formula; case; method; remark; internuclear distance of the oxygen-magnesium bond [Å]; O–Hf bond length to the adsorbate [Å]
bare MgO (100) substrate; "surface O atom (bonded to 4 Mg, and to Hf of the adsorbate; 0.5 Å above the adsorbate-free surface's top heavy atom) beside intact adsorbed HfCl4, coverage = 0.71/nm2"; r2SCAN+rVV10; a bond of the surface opens; 2.30; 1.92